At the r2SCAN ΔSCF level, a Hf atom (bonded to 7 O at 2.08 to 2.26 Å; 5.5 Å into the monoclinic HfO2(010) from the electrode's outer plane) in a stack of m-HfO2(010) with TiN(001) top and bottom electrodes and 7.5 additional O atoms per nm² (remark: atoms' shifts narrowly missed their lab check; one small model of the interface; the shift's zero is unsure by a few tenths of an eV; the frozen core made Hf's shifts 21% too large in test molecules) shows a core-level Hf 4f binding-energy shift (relative to the mean line 3 to 5.5 Å from the metal in the monoclinic HfO2(010)) of 0.25 eV.
At the PBEsol ΔSCF on r2SCAN geometries level, a vacancy of Hf in HfSiO4 (space group I41/amd) (charge -4, atom: Hf with 8 O at 1.96 to 2.43 Å, 3.5 Å from the defect) (remark: such values missed their lab check, which had only other elements; the frozen core may make Hf's shifts 10 to 20% too large) shows a core-level Hf 4f binding-energy shift (relative to the perfect crystal) of -1.45 eV.
At the r2SCAN ΔSCF level, an Y-for-Hf substitution (Y_Hf) in monoclinic HfO2 (charge -1, atom: Hf with 7 O at 2.03 to 2.25 Å, 3.3 Å from the defect) (remark: such values missed their lab check, which had only other elements; the frozen core may make Hf's shifts 10 to 20% too large) shows a core-level Hf 4f binding-energy shift (relative to the perfect crystal) of -0.31 eV, an initial-state part of the Hf 4f shift (relative to the perfect crystal) of -0.31 eV and a final-state (screening) part of the Hf 4f shift (relative to the perfect crystal) of 0.00 eV.
According to HSE06 ΔSCF, a Hf atom (bonded to 6 O at 2.10 to 2.18 Å; 2.2 Å from the defect's centre; 4.1 Å into the orthorhombic Hf0.5Zr0.5O2 from the interface) at an O vacancy (charge +1; spin moment 1 μB; 3.0 Å into the orthorhombic Hf0.5Zr0.5O2 from the interface) in a stack of (100)-oriented orthorhombic Hf0.5Zr0.5O2 on amorphous SiO2 (remark: atoms' shifts narrowly missed their lab check; one small model of the interface; the alloy is an ordered stand-in; the mean of any spin-split line; the frozen core made Hf's shifts 21% too large in test molecules) has a core-level Hf 4f binding-energy shift (relative to the mean line inside the orthorhombic Hf0.5Zr0.5O2 without the defect) of -0.39 eV.